{"compound": "Sr4BiTe2Br", "space_group": "I4/mmm", "system": "(100) surface, 16.4 Å film", "method": "HISS+SOC", "calculated energy gap [eV]": 1.39}